reaction N2* → 2 N* on Al-terminated θ-CuAl2(001) by r2SCAN+rVV10//rev-vdW-DF2 (remark: the same calculation in rev-vdW-DF2 missed its lab check) → transition-state energy referenced to the vapour-phase reactant 0.27 eV
(101) face of alpha-cristobalite SiO<sub>2</sub> carrying 4.9 hydroxyls per square nanometre as single silanols, N atom (in a molecule with no bond to the surface; bonded to 2 H and C; accepting an H bond from O, donating an H bond to O) of intact adsorbed BuNH2, θ = 0.61 nm⁻² by r2SCAN on r2SCAN+rVV10 geometries → ground-state q<sub>Bader</sub>(N) -1.20 e, final-state partial charge on N from Bader analysis, including the charge of the core hole -1.23 e, increase in the adsorbate's Bader electron population with the core hole (an overestimate of the charge transfer) 0.14
Hf<sub>0.5</sub>Zr<sub>0.5</sub>O<sub>2</sub>:Eu (Pca2₁, 18.8% cation-site substitution, 4.69% of O sites vacant for charge balance), mechanically free, single Hf<sub>13</sub>Zr<sub>13</sub>Eu<sub>6</sub>O<sub>61</sub> SQS, monodomain, long axis as 1, polarization as 3, sign of P taken from the fluorite reference by hybrid DFT (HSE06) (remark: not checked against measurements; the polar phase is strongly distorted; a more distorted form of the stress-free polar phase is lower) → piezoelectric coefficient d<sub>33</sub> -0.9 pm/V, piezoelectric coefficient d<sub>31</sub> 0.3 pm/V, piezoelectric coefficient d<sub>32</sub> -1.1 pm/V, piezoelectric coefficient d<sub>15</sub> -0.4 pm/V, piezoelectric coefficient d<sub>24</sub> 9.2 pm/V, effective thin-film piezoelectric constant d33,f, clamped in plane, along c -1.18 pm/V
bare wurtzite ZnO(10-10), etch step *OH + *OH → *O + H2O(g) (H2O forming from OH and a neighbouring OH; once the site has reacted with 2 HCl), 1.34 nm² cell by HSE06-D3(BJ)//r2SCAN+rVV10 (remark: not checked against measurements; a better way to the gas may need less) → E<sub>des</sub>(product) 1.23 eV